According to HSE06, the (100) face of EuKO3Pd (#12) (12.6 Å thick) has a magnetization M of 1.00 Bohr magnetons per atom.

According to optB88-vdW, a neutral molybdenum vacancy (V(Mo)) (site 2 of 2) in Mo2Se8TiW (#25) (24-atom simulation cell) has a density of states N(E) averaged over approximately E_F ± 0.4 eV of 0.506 states/eV per atom.